{"formula": "L12 Fe3Pt", "xc": "AM05", "energy of formation [eV per atom]": -0.04}
{"formula": "rhombohedral RbIBr2", "sg": "R-3m, No. 166", "case": "keeping the CsIBr2 lattice", "xc": "DFT-r2SCAN", "mean distance to the nearest neighbour [Å]": 2.990, "mean distance from the Rb site to its 8 nearest neighbours [Å]": 3.829}